Computed values

ZnBaGeSe4 (Ama2) / r2SCAN+rVV10 and r2SCAN / piezoelectric stress coefficient e33 maximized over crystal orientation: 0.12 C/m2 / maximum longitudinal piezoelectric strain coefficient: 4.4 pC/N / max. shear d coefficient: 8.2 pC/N / magnitude of the piezoelectric charge constant under hydrostatic pressure: 0.0 pC/N / maximum longitudinal piezoelectric voltage coefficient: 55.1 mV m/N / maximum k_t²: 0.4 %
TaCu2TlS4 (Ama2) / DFT (r2SCAN) (remark: signs depend on the cell's orientation) / second-order NLO tensor element d31: 22.7 pm/V / second-order NLO tensor element d32: -16.1 pm/V / second-order NLO tensor element d33: -4.46 pm/V
ordered CaTe0.8S0.2 (Immm), p-type conduction / HSE06+SOC / maximum S²σ/τ at 300 K: 2.7 ×10¹⁰ W/(m K² s) / maximum S²σ/τ at 600 K: 8.9 ×10¹⁰ W/(m K² s) / maximum S²σ/τ at 900 K: 16 ×10¹⁰ W/(m K² s)
CrAl2S4 (I-4), at 600 kelvin / DFT (r2SCAN) / heat-carrier mean free path (median): 27 nm / median speed of heat-carrying phonons: 2.8 km/s / median relaxation time τ of the heat carriers: 8.7 ps